According to r2SCAN, La2Co2Ge (C2/c) has a volume per atom of 21 Å^3/atom.

At the r²SCAN+rVV10 level, BiIn2NiS6 (P21/m) shows a volume per atom of 24 Å^3/atom.

According to r²SCAN+rVV10, AuCl2H3Rb6 (C2/m) has a volume per atom of 32 Å^3/atom.

According to r2SCAN, Ca3Pt3Cu (Cmcm) has a volume per atom of 21 Å^3/atom.

At the r2SCAN level, Ni3Pt4V (I4/mmm) shows a volume per atom of 13 Å^3/atom.

At the r2SCAN level, CoFeNi4S8 (F-43m) shows a volume per atom of 16 Å^3/atom.

According to r2SCAN, Ga3NiSr4 (Pmm2) has a volume per atom of 30 Å^3/atom.

According to r2SCAN, Ag2BaSr2 (P4/mbm) has a volume per atom of 36 Å^3/atom.